According to BEEF-vdW, In4AgCu3Zr2Hf2Mg4 (space group Cmm2) has a theoretical band gap of 0.0 eV.
According to r2SCAN+rVV10, the (110) surface of MnAu2Zn (space group Fm-3m) (4.4 Å film) has a density of states within about 0.2 eV of the Fermi level of 0.457 states/eV per atom and a largest spin moment on one atom of 4.451 μB.